{"formula": "Dy4FeGa12", "sg": "Im-3m", "xc": "DFT (r2SCAN)", "unscreened plasma energy of free electrons [eV]": 4.08, "lowest plasmon [eV]": 14.52, "plasmonic quality −ε1/ε2 at 633 nm": 0.16, "sunlight absorbed by an opaque piece [%]": 34, "daylight through a 10 nm film [%]": 16, "mean interband ε2 from 800 to 2500 nm": 53}